PBE+U gives tetragonal FeCo₂As₂O₉ [I4cm] a length of lattice vector a of 9.298 Å and a c lattice constant of 9.578 Å.
LDA gives an atomically thin sheet of SnSSe (remark: without LO-TO splitting) an ω_max(Γ) of 344 cm⁻¹.
LDA (VWN) predicts that simple cubic Sn (remark: doubtful) has a N(E) within ~0.2 eV of EF of 0.576 states/eV per atom and an average electron speed at the Fermi level of 13.38 10⁵ m/s.
PBEsol gives monoclinic Ga₅N₂As₃ [C2] (-2% biaxial strain in the (100) plane) an E(ε) − E(0) of 7.727 meV/atom and an average in-plane stress (σxx + σyy)/2 (tensile > 0) of -3.639 GPa.
PBEsol predicts that ZrRuBi [P-62m] has a length of lattice vector a of 6.910 Å, a c lattice constant of 4.282 Å, a crystal density of 11.29 g/cm³, a mean NN distance of 2.782 Å, a minimum distance from Ru to its nearest neighbors of 2.688 Å and a longest Ru bond length in the first coordination shell of 3.357 Å.
PET-OMat-S+D3(BJ) (machine-learned potential) predicts that GaAl6As6Sb [R3m] has an elastic stiffness coefficient c44 of 33.23 GPa.
LAK gives orthorhombic ReSnS₂Te₂ [Imm2] a N(E) within ~0.4 eV of EF of 0.282 states/eV per atom.
PBE gives rock-salt MgS [Fm3̄m] (+3.6% shear strain between [001] and [110]) a mean NN distance of 2.615 Å, a minimum distance from Mg to its nearest neighbors of 2.615 Å and a longest Mg bond length in the first coordination shell of 2.615 Å.